Computed values

- In4Sb2S9 (P-3c1): HSE06 + spin-orbit coupling undoped a-axis Seebeck coefficient at 900 K -552 μV/K
- AgCuZrTe3 (silver copper zirconium telluride) (C2/m, No. 12): r2SCAN + spin-orbit coupling (remark: The undoped crystal's own electrons and holes change the coefficient by 10 μV/K or more up to 10¹⁸ per cm³ at 300 K, up to 10¹⁹ at 600 K and up to 10²⁰ at 900 K, and the second set's often at heavier doping and lower temperature too. Those values hang on the gap, and on giving electrons and holes the same relaxation time. r2SCAN usually makes a gap too narrow. HSE06 gives these bands a gap of 0.54 eV) Seebeck coefficient along the most conductive principal axis at room temperature without doping 46 μV/K, Seebeck coefficient along the most conductive principal axis at 600 K without doping -16 μV/K
- 4H-SnSe2 (P63mc, No. 186): r2SCAN + spin-orbit coupling (remark: The undoped crystal's own electrons and holes change the coefficient by 10 μV/K or more up to 10¹⁸ per cm³ at 600 K and up to 10¹⁹ at 900 K, and the second set's often at heavier doping and lower temperature too. Those values, of which some even have their sign reversed, hang on the gap, and on giving electrons and holes the same relaxation time. r2SCAN usually makes a gap too narrow. HSE06 gives these bands a gap of 1.03 eV) intrinsic Scc(900 K) -188 μV/K
- SrAgScSe3 (strontium silver scandium selenide) (P21/m, No. 11): HSE06 + spin-orbit coupling Seebeck coefficient along the most conductive principal axis at 600 K without doping 138 μV/K, Seebeck coefficient S of the undoped material at 600 K along the axis of second-highest conductivity -783 μV/K, Seebeck coefficient α without doping (third most conductive axis, T = 600 K) 129 μV/K
- YAsTe (Pnma, No. 62): r2SCAN + spin-orbit coupling (remark: The undoped crystal's own electrons and holes change the coefficient by 10 μV/K or more up to 10²¹ per cm³ at 300 K, up to 10²¹ at 600 K and up to 10²¹ at 900 K, and the second set's often at heavier doping and lower temperature too. Those values, of which some even have their sign reversed, hang on the overlap, and on giving electrons and holes the same relaxation time. r2SCAN can close a real gap. HSE06 gives these bands no gap) intrinsic Scc(300 K) 1 μV/K, intrinsic Scc(600 K) -9 μV/K, intrinsic Scc(900 K) -23 μV/K
- ScSb3S6 (P21/m, No. 11): HSE06 + spin-orbit coupling Seebeck coefficient along the most conductive principal axis at 600 K without doping -733 μV/K, Seebeck coefficient S of the undoped material at 600 K along the axis of second-highest conductivity -56 μV/K, Seebeck coefficient α without doping (third most conductive axis, T = 600 K) 338 μV/K
- Sb4Se3S3 (P21/m): r2SCAN + spin-orbit coupling (remark: The undoped crystal's own electrons and holes change the coefficient by 10 μV/K or more up to 10¹⁸ per cm³ at 900 K, and the second set's often at heavier doping and lower temperature too. Those values hang on the gap, and on giving electrons and holes the same relaxation time. r2SCAN usually makes a gap too narrow. HSE06 gives these bands a gap of 1.47 eV) Seebeck coefficient α without doping (third most conductive axis, T = 600 K) 84 μV/K, Seebeck coefficient α without doping (third most conductive axis, T = 900 K) -38 μV/K
- SrPt4As6 (strontium platinum arsenide) (C2/c, No. 15): HSE06 + spin-orbit coupling Seebeck coefficient S of the undoped material at 900 K along the axis of second-highest conductivity 29 μV/K
- Y3ScS6 (yttrium scandium sulfide) (P21/m, No. 11): r2SCAN + spin-orbit coupling Seebeck coefficient α without doping (third most conductive axis, T = 600 K) 35 μV/K
- LaCuMg2S4 (lanthanum copper magnesium sulfide) (Cmcm, No. 63): HSE06 + spin-orbit coupling undoped a-axis Seebeck coefficient at 900 K -565 μV/K, intrinsic Sbb(900 K) -530 μV/K, intrinsic Scc(900 K) -336 μV/K
- ZnGeAs2 (P-4m2): HSE06 + spin-orbit coupling Seebeck coefficient α at room temperature without doping -111 μV/K, Seebeck coefficient α at 600 K without doping -91 μV/K, Seebeck coefficient α at 900 K without doping -74 μV/K
- orthorhombic FeSe2: HSE06 + spin-orbit coupling Seebeck coefficient α at 900 K without doping 182 μV/K